First-principles data

Co2GdB2C (space group I4/mmm) by r2SCAN meta-GGA → nearest-neighbour B–C distance 1.50 Å, nearest-neighbour Co–B distance 2.09 Å, nearest-neighbour Gd–C distance 2.50 Å
Os2TbSi2 (space group I4/mmm) by r2SCAN meta-GGA → nearest-neighbour Os–Si distance 2.38 Å, nearest-neighbour Tb–Os distance 3.18 Å
Ir2B (space group Fdd2) by r2SCAN meta-GGA → nearest-neighbour Ir–B distance 2.13 Å
Ba2Sr6PdAu (space group Fm-3m) by r2SCAN meta-GGA → nearest-neighbour Sr–Pd distance 3.06 Å, nearest-neighbour Sr–Au distance 3.14 Å, nearest-neighbour Ba–Sr distance 4.39 Å
Ra(H2S)(SH)2 (space group Pmc21) by r2SCAN+rVV10 → nearest-neighbour H–S distance 1.35 Å, nearest-neighbour Ra–S distance 3.30 Å
Ce3Pd20Ge6 (space group Fm-3m) by r2SCAN meta-GGA → nearest-neighbour Pd–Ge distance 2.47 Å, nearest-neighbour Ce–Pd distance 2.88 Å
Ag2BaGeSe2S2 (space group Fmm2) by r2SCAN+rVV10 → nearest-neighbour Ge–S distance 2.22 Å, nearest-neighbour Ge–Se distance 2.35 Å, nearest-neighbour Ag–S distance 2.63 Å, nearest-neighbour Ba–S distance 3.30 Å
C15H9ClO2 (space group P-1) by r2SCAN+rVV10 → nearest-neighbour C–H distance 1.08 Å, nearest-neighbour C–O distance 1.21 Å, distance between nearest carbon atoms 1.35 Å, nearest-neighbour C–Cl distance 1.74 Å